Simulation summary

bare Ir(111) surface, surface Ir atom (bonded to 9 Ir, and to Cl and Mo of the adsorbate; 0.1 Å above the adsorbate-free surface's top heavy atom; one of 2 alike) beside intact adsorbed MoCl5, coverage 0.98 per nm² / r2SCAN on r2SCAN+rVV10 geometries (remark: may be in another magnetic state) / Bader charge of Ir (ground state): 0.01 e / Bader charge of Ir (with the core hole, counting its charge): -0.14 e